Calculated properties

ScCo4P2 (P4_2/mnm); DFT-PBEsol; calculated E_gap 0.00 eV
Li5Co2MnO8 (P-1); r2SCAN+U; calculated E_gap 1.41 eV
LiCaBi (F-43m); hybrid DFT (HSE06); calculated E_gap 1.94 eV
TaSCl3 (C2/m); hybrid DFT (HSE06); calculated E_gap 1.71 eV
Cs2PbSn (Cc); hybrid DFT (HSE06); calculated E_gap 1.36 eV
CsHSO3 (R3m); DD-r2SCANH with spin-orbit coupling; calculated E_gap 10.51 eV
SrHgF3 (P-3m1); DFT (r2SCAN); calculated E_gap 1.88 eV
Ca2MgMn6P6 (R-3); r2SCAN+rVV10; calculated E_gap 0.74 eV